| compound | space group | theory | result |
|---|---|---|---|
| Sc2Pd3PtZn3 | #8 | r²SCAN | average distance between Pt and its 12 nearest neighbours 2.820 Å; average distance between Pd and its 12 nearest neighbours 2.810 Å |
| Co8Pt3 | #12 | r²SCAN | average distance between Pt and its 12 nearest neighbours 2.591 Å |
| Ti4Cu2AlPt3 | Amm2 | PBEsol | average distance between Pt and its 12 nearest neighbours 2.745 Å |
| Ni2PtAgCu4 | #25 | r²SCAN | average distance between Pt and its 12 nearest neighbours 2.617 Å |
| Nb4Pd9Pt3 | #8 | r²SCAN | average distance between Pt and its 12 nearest neighbours 2.794 Å; average distance between Pd and its 12 nearest neighbours 2.793 Å |
| PdRh2PtAg2 | #12 | r²SCAN | average distance between Pt and its 12 nearest neighbours 2.772 Å; average distance between Pd and its 12 nearest neighbours 2.768 Å |
| Co2Pt3Cu7 | #65 | r²SCAN | average distance between Pt and its 12 nearest neighbours 2.628 Å |
| Nb4Pd3Pt9 | #8 | r²SCAN | average distance between Pt and its 12 nearest neighbours 2.804 Å; average distance between Pd and its 12 nearest neighbours 2.808 Å |
| WNi5PtCu5 | #8 | r²SCAN | average distance between Pt and its 12 nearest neighbours 2.598 Å; average distance between Ni and its 12 nearest neighbours 2.544 Å |
| Pd5PtCu4 | #10 | PBEsol | average distance between Pt and its 12 nearest neighbours 2.739 Å; average distance between Pd and its 12 nearest neighbours 2.702 Å |
| Ni2Pt2Ag5 | Immm | r²SCAN | average distance between Pt and its 12 nearest neighbours 2.757 Å |
| PdFePt5 | #8 | PBEsol | average distance between Pt and its 12 nearest neighbours 2.746 Å; average distance between Fe and its 12 nearest neighbours 2.705 Å |
| Mo4Pd3Pt5 | #5 | r²SCAN | average distance between Pt and its 12 nearest neighbours 2.772 Å; average distance between Pd and its 12 nearest neighbours 2.775 Å |
| FeMnPtPd2Ni3 | #6 | r²SCAN | average distance between Pt and its 12 nearest neighbours 2.659 Å; average distance between Mn and its 12 nearest neighbours 2.638 Å |
| MnPd2Pt2Zn3 | Pmmm | r²SCAN | average distance between Pt and its 12 nearest neighbours 2.737 Å |
| Ni6Co5Pt | #6 | r²SCAN | average distance between Pt and its 12 nearest neighbours 2.561 Å; average distance between Co and its 12 nearest neighbours 2.497 Å |
| Nb8Ni3Pt | #12 | r²SCAN | average distance between Pt and its 12 nearest neighbours 2.781 Å; average distance between Ni and its 12 nearest neighbours 2.766 Å |